{"formula": "thermal atomic layer deposition of CoSi₂ from Co(CO)₃(NO) followed by SiH₃Cl on the Si-terminated CoSi₂(111) surface", "case": "doses: 10 Pa for 2 s then 100 Pa for 10 s, with 5 s purges", "xc": "a mean-field microkinetic model on rev-vdW-DF2 (worse than guessing on published processes)", "remark": "this model missed its lab check; the model has no sink for the precursor's carbon, so any that stays limits growth; saturation is unsure, as dense layers rebuild the surface; no growth of CoSi2, with solid SiO2 favoured; that may be false, as this functional puts deposition too far uphill; not yet steady", "net Co growth per cycle (300 °C) [atoms/nm²]": 0.032, "net Si growth per cycle (300 °C) [atoms/nm²]": 0.064}
{"formula": "thermal ALD of Co on Co(0001) from Co(tmeda)Cl₂, then H₂O₂", "case": "doses: 10 Pa for 2 s then 100 Pa for 10 s, with 5 s purges, tmeda: tetramethylethylenediamine", "xc": "a mean-field microkinetic model on r2SCAN+rVV10//rev-vdW-DF2 (worse than guessing on published processes)", "remark": "this model missed its lab check; the model has no sink for the precursor's carbon, so any that stays limits growth; no growth of Co, with solid Co3O4 favoured; that may be false, as this functional puts deposition too far uphill", "net Co growth per cycle (100 °C) [atoms/nm²]": 0.00, "net Co growth per cycle (200 °C) [atoms/nm²]": 0.00, "net Co growth per cycle (300 °C) [atoms/nm²]": 0.00, "net Co growth per cycle (400 °C) [atoms/nm²]": 0.00}